HSE run on monoclinic zirconia, Pd-on-Zr substitution, total magnetic moment 0 μB for q = -2 and 1 μB for q = -3 finished: offset ΔQ of the potential energy curve minima for charge states -2 and -3 = 1.96 amu^½ Å, max. atomic displacement, -2/-3 = 0.21 Å
DD-r2SCAN run on InGaZnO4 (IGZO) [P2/m], defect pair of a Li-on-Zn substitution and a Sn-on-In substitution, cation-ordered structure, In site coordinated by 6 O, average distance 2.19 Å, total magnetic moment 2 μB for q = +2 and 1 μB for q = +1 (remark: the pair isn't bound at some charges) finished: offset ΔQ of the potential energy curve minima for charge states +2 and +1 = 2.95 amu^½ Å, max. atomic displacement, +2/+1 = 0.17 Å
r²SCAN run on h-boron nitride [P6_3/mmc], B on the N site, total magnetic moment 1 μB for q = +1 and 0 μB for q = 0 finished: offset ΔQ of the potential energy curve minima for charge states +1 and 0 = 9.22 amu^½ Å, max. atomic displacement, +1/0 = 0.76 Å
r²SCAN run on 3C-SiC [F-43m], Cr on Si's site, net spin 1 μB at charge +1 and 2 μB at charge 0 finished: offset ΔQ of the potential energy curve minima for charge states +1 and 0 = 0.52 amu^½ Å, max. atomic displacement, +1/0 = 0.05 Å
r²SCAN run on diamond cubic silicon [Fd-3m], defect pair of B at a substitutional site and Se at a substitutional site, total magnetic moment 0 μB for q = +1 and 1 μB for q = 0 finished: offset ΔQ of the potential energy curve minima for charge states +1 and 0 = 0.41 amu^½ Å, max. atomic displacement, +1/0 = 0.02 Å
HSE run on rutile titanium dioxide, Au-on-Ti substitution, net moment 1 μB in the 0 state and 0 μB in the -1 state, metastable atomic configuration in the 0 and -1 states (remark: one charge is never the lowest (negative U); depends on the cell's size; a lower state was found) finished: offset ΔQ of the potential energy curve minima for charge states 0 and -1 = 3.12 amu^½ Å, max. atomic displacement, 0/-1 = 0.25 Å
DD-r2SCAN run on corundum (alumina), W-on-Al substitution, total magnetic moment 1 μB for q = +2 and 2 μB for q = +1 (remark: a lower state was found) finished: offset ΔQ of the potential energy curve minima for charge states +2 and +1 = 1.14 amu^½ Å, max. atomic displacement, +2/+1 = 0.12 Å
HSE run on monoclinic HfO2 [P21/c], In on Hf's site next to Lu on Hf's site, net spin 1 μB at charge -1 and 0 μB at charge -2, in a metastable form at charge -2 (remark: one charge is never the lowest (negative U); the pair isn't bound at some charges) finished: offset ΔQ of the potential energy curve minima for charge states -1 and -2 = 3.29 amu^½ Å, max. atomic displacement, -1/-2 = 0.18 Å
DD-r2SCAN run on rock-salt magnesium oxide, O vacancy, total magnetic moment 1 μB for q = +1 and 0 μB for q = 0 finished: offset ΔQ of the potential energy curve minima for charge states +1 and 0 = 1.32 amu^½ Å, max. atomic displacement, +1/0 = 0.09 Å
HSE run on ordered Hf0.5Zr0.5O2 [Pc], S-on-O substitution, O position, neighbour shell 2 Hf + 2 Zr averaging 2.19 Å, spin moment 0 μB at q = +6, 1 μB at q = +5 (remark: it has rearranged away from the named sites; one charge is never the lowest (negative U); an unsure charge correction; a lower structure may be missing) finished: offset ΔQ of the potential energy curve minima for charge states +6 and +5 = 3.99 amu^½ Å, max. atomic displacement, +6/+5 = 0.43 Å
HISS run on monoclinic gallium oxide, Mo-on-Ga substitution, at the Ga site with 6 O neighbors (average distance 2.00 Å), spin moment 1 μB in the +2 charge state and 2 μB in the +1 charge state finished: offset ΔQ of the potential energy curve minima for charge states +2 and +1 = 1.91 amu^½ Å, max. atomic displacement, +2/+1 = 0.14 Å
HSE run on wurtzite GaN [P63mc], P on N's site next to Sc on Ga's site, net spin 1 μB at charge +1 and 0 μB at charge 0 (remark: the pair isn't bound at some charges) finished: offset ΔQ of the potential energy curve minima for charge states +1 and 0 = 1.56 amu^½ Å, max. atomic displacement, +1/0 = 0.10 Å
HSE run on Cu-on-In substitutional defect near the amorphous HfO2/amorphous In3GaZn2O8 heterointerface, at a depth of 0.6 Å in amorphous In3GaZn2O8 from interface 2, 6-fold coordinated by O (remark: one site in one model; includes a wider rearrangement of the stack; involves a charge at which the stack's own anions bond to each other; not converged with the cell's size; includes rebonding) finished: total mass-weighted displacement, +1/0 = 23.4 amu^½ Å
HSE run on wurtzite zinc oxide, defect pair of the Zn vacancy and H in an interstitial position, total magnetic moment 1 μB for q = 0 and 0 μB for q = -1 finished: offset ΔQ of the potential energy curve minima for charge states 0 and -1 = 2.66 amu^½ Å, max. atomic displacement, 0/-1 = 0.17 Å
HSE run on interstitial O near the interface of SiO2 on Si(110), 1.2 Å into the Si from interface 2, bonded to 2 Si at charge 0, bonded to 2 Si at charge -2 (remark: one site in one model; one charge is only metastable; its rebonding leaves an atom further out short of a bond; this method missed its lab check; includes rebonding) finished: total mass-weighted displacement, 0/-2 = 11.2 amu^½ Å
HSE run on As_Ga centre near the interface of HfO2-capped GaAs(110), 4.9 Å from interface 2 on the GaAs side, lower GaAs (110) abutting HfO2, 4×As coordination (remark: one site in one model; this method missed its lab check; includes rebonding) finished: total mass-weighted displacement, 0/-2 = 14.5 amu^½ Å